DFT results

compound; symmetry; system; functional; remark; Zr-91 spin-dipolar hyperfine constant A_dip (A∥ = A_iso + 2A_dip) [MHz]
monoclinic ZrO2; -; substitutional W on the Zr site, charge +1, spin 1/2, about C1 symmetry, nucleus: Zr with 7 O at 2.05 to 2.27 Å, 3.44 Å from the atom with the most spin; HSE06 hybrid DFT; "hardly checked against measurements for such a metal; the isotropic part lacks core polarization"; -1.17
HfZrO4; Pc, No. 7; substitutional La on the Hf site, polar orthorhombic phase, Hf and Zr in alternate (001) planes, charge +2, spin 3/2, about C1 symmetry, nucleus: Zr with 7 O at 2.03 to 2.28 Å, 8.26 Å from the atom with the most spin; HSE06 hybrid DFT; "a lower, rearranged state exists; the defect's images may have set the spin's place; the isotropic part lacks core polarization"; -1.84